Calculated properties

Crystal	Case	Method	Remark	Change in adsorption energy from the clean surface (positive if weaker) [eV]
CH2 on EtCp-precovered Mo(110) (2.3 EtCp/nm²)	surface cell area 1.75 nm²	r2SCAN+rVV10//rev-vdW-DF2	the same calculation in rev-vdW-DF2 missed its lab check on clean surfaces; the clean surface's cell may differ in width	0.06
adsorbed COOH on the iridium (211) surface already bearing 1.6 methylcyclopentadienyl groups per square nanometer	surface cell area 1.82 nm²	rev-vdW-DF2	this method missed its lab check on clean surfaces; the clean surface's cell may differ in width	-0.01
SiH3N(CH3)2 adsorbed on Si-terminated CoSi2(111) precovered with 3.4 (EtCp) per nm²	1.49 nm² cell	RPBE//rev-vdW-DF2	the same calculation in rev-vdW-DF2 missed its lab check on clean surfaces; the layer has a lower arrangement that the search missed; the clean surface's cell may differ in width; it binds differently on the clean surface	0.15